formula, space group, system, method, remark, result
La4InCl5, "P-1, #2", "sulfur dopant on a chlorine site (site 2 of 3), substituted fraction x = 1/20", PET-OMAD-S (machine-learned potential), -, substitutional energy -0.25 eV
Y3Fe2B2N3, "I4/mmm, #139", "(100) slab, 6.8 Å thick", LDA, doubtful: it includes the strain energy of another functional's geometry, surface energy σ 2.73 J/m²